Formula, Space group, System, Functional, Remark, Result
PtAuSe2, P2/m, -, DFT-HSE06, -, theoretical energy gap 0.00 eV
Cd2GeO4, No. 139, -, DFT-HSE06, -, strong optical absorption onset E_onset at 10 μm⁻¹ 3.864 eV; reflectance (589 nm) 12.38 %; real part of the complex refractive index at 589 nm 2.086; k at 589 nm 0.000; real part of the complex refractive index at 193 nm 2.050; k at 193 nm 0.565
Mn2Co3Si, No. 65, -, SevenNet-0 (machine-learned potential), -, formation energy from the elements -0.27 eV atom⁻¹
TiRuBr6, No. 162, "(0001) biaxial strain, ε = -0.5%", rev-vdW-DF2, -, volume per atom 26.8 A^3/atom
WMn2Ge, P4/mmm, -, DFT-PBEsol, doubtful: two programs disagree under PBEsol, real part of the complex refractive index at 589 nm 4.104; k at 589 nm 4.284
Co2S, Cmcm, -, rev-vdW-DF2, -, DOS near EF (about ±0.2 eV) 1.034 states/eV per atom
TiNbGaC, No. 187, -, TM, -, formation energy from the elements -0.79 eV atom⁻¹
Mn5NiCo6, No. 65, -, MACE-MPA-0 (machine-learned potential), without LO-TO splitting, ω_max(Γ) 257 cm^-1